Computed values

Task: estimate the r2SCAN+rVV10 result for the band of the Hf-N stretch of N bonded to two C and Hf (mixed with the rock of CH3 bonded to N; symmetric N-C stretch of CH3 bonded to N; one mode per cell) at the reacting site after the step O-Hf(C5H5)(NMe2)2* → O-HfH(C5H5)(NMe2)* + MeN=CH2 (earlier: HfCp(NMe2)3 binds at O-H and loses NMe2 as HNMe2) on hydroxylated α-cristobalite SiO₂(101) (single silanols, 4.9 OH/nm²) (in-plane cell area of 1.6 nm²) (remark: the product may have lower forms).
Answer: mean length of the stretching bonds 2.002 Å, Cartesian force constant between the bond's two atoms (along the bond) 20.3 eV/Å² and share of the named motion in the band 46 %